compound, space group, case, method, remark, result
diamond (carbon), -, "pair made of a substitutional aluminum impurity and a substitutional aluminum impurity, charge +1, spin 1/2, about Cs symmetry, nucleus: C with 4 C at 1.53 to 1.56 Å, 2.4 Å from the atom with the most spin", r2SCAN on HSE06 geometries, in a test radical the isotropic part was over 25% off the all-electron value, ¹³C Fermi contact term a 16.2 MHz; anisotropic ¹³C HFC A_aniso (A∥ = A_iso + 2A_aniso) 4.42 MHz
3C-carborundum, F-43m, "gold dopant on a silicon site, 3C polytype, charge +1, spin 1, about C1 symmetry, nucleus: C with 4 Si at 1.88 to 1.89 Å, 6.38 Å from the atom with the most spin", DFT-HSE06, the ground state is unsure, ¹³C Fermi contact term a 6.39 MHz; anisotropic ¹³C HFC A_aniso (A∥ = A_iso + 2A_aniso) 1.74 MHz; integrated spin magnetization in the atom's Voronoi volume 0.031 electrons; PAW-sphere s spin population of the atom 0.002 electrons; p-orbital spin population in the atom's PAW sphere 0.018 electrons